DFT results

Compound  System  Method  Remark  Result
am-Al₂O₃ with a surface OH concentration of 7.2 per nm²  C atom (bonded to 3 H and Ga; one of 3 alike) of intact adsorbed GaMe3, surface concentration Γ = 0.90 nm⁻²  r2SCAN+rVV10  one small patch, and a learned potential made the glass; the surface is metastable, as it has a lower form; a bond of the surface opens  minimum C–H bond length 1.09 Å; longest C–H bond 1.10 Å; C-Ga bond distance 1.99 Å; height relative to the topmost heavy atom of the surface before adsorption 1.8 Å
bare Mo(110) slab  C atom (in CH3; bonded to 3 H, and to 3 Mo of the surface; one of 2 alike) of the adsorbed product of the step AlMe2* → AlMe* + Me* (earlier: AlMe3 monomer dissociates at its bond to Me), surface concentration Γ = 0.89 nm⁻²  r2SCAN+rVV10  the product may have lower forms  minimum C–H bond length 1.10 Å; longest C–H bond 1.14 Å; minimum C–Mo bond distance to the substrate 2.28 Å; distance from C to the farthest surface Mo atom bonded to it 2.43 Å; height relative to the topmost heavy atom of the surface before adsorption 1.7 Å
OH-terminated α-cristobalite SiO₂(101) bearing 4.9 single Si–OH groups per square nanometer  C atom (in C4H12NOSi; bonded to 3 H and N; one of 2 alike) of the adsorbed product of the step O-SiMe2(NMe2)* + N2O → O-SiMe(NMe2)(OMe)* + N2 (earlier: SiMe2(NMe2)2 binds at O-H and loses NMe2 as HNMe2), surface concentration Γ = 0.61 nm⁻²  r2SCAN+rVV10  the product may have lower forms  minimum C–H bond length 1.09 Å; longest C–H bond 1.10 Å; C-N bond distance 1.47 Å; height relative to the topmost heavy atom of the surface before adsorption 1.7 Å
Ru(0001)-p(2×2)-O (θ = 1/4, hcp sites)  C atom (bonded to 3 H and Ga; C-Ga 2.03 Å) of intact adsorbed GaMe3, surface concentration Γ = 0.99 nm⁻²  r2SCAN+rVV10  at best metastable, as a reacted form is lower  minimum C–H bond length 1.09 Å; longest C–H bond 1.13 Å; height relative to the topmost heavy atom of the surface before adsorption 1.5 Å
hydroxylated monoclinic HfO2(-111), with 2.3 terminal OH and 2.3 bridging OH per nm²  C atom (in C13H17Hf; bonded to 3 H and Hf) of the adsorbed product of the step O-H* + Hf(MeCp)2Me(OMe) → O-Hf(MeCp)2Me* + MeOH, coverage 0.76 per nm²  r2SCAN+rVV10  the product may have lower forms  minimum C–H bond length 1.09 Å; longest C–H bond 1.10 Å; C-Hf bond distance 2.27 Å; height relative to the topmost heavy atom of the surface before adsorption 1.2 Å
Si₃N₄(0001) (β phase, NH₂: 6.0 nm⁻², NH: 6.0 nm⁻²)  C atom (in C9H24HfN3; bonded to 3 H and N; C-N 1.45 Å) of the adsorbed product of the step N-H* + Hf(NEtMe)4 → N-Hf(NEtMe)3* + HNEtMe, surface concentration Γ = 0.67 nm⁻²  r2SCAN+rVV10  the product may have lower forms  minimum C–H bond length 1.09 Å; longest C–H bond 1.10 Å; height relative to the topmost heavy atom of the surface before adsorption 2.9 Å
bare Si(100) slab with p(2×2) dimer buckling  C atom (in C2H5; bonded to 2 H and C, and to Si of the surface) of reacted AlEt3 (split into C4H10Al (on Si) and C2H5 (on Si)), surface concentration Γ = 0.85 nm⁻²  r2SCAN+rVV10  other products may be lower  minimum C–H bond length 1.09 Å; longest C–H bond 1.10 Å; C–C bond length 1.53 Å; C(adsorbate)-Si(surface) bond distance 1.89 Å; height relative to the topmost heavy atom of the surface before adsorption 1.5 Å